Computed values

DFT (r2SCAN) predicts that a (001) slab of Ni$_{8}$Al$_{2}$P [#139] (spin-restricted) has a WF of 5.3 eV.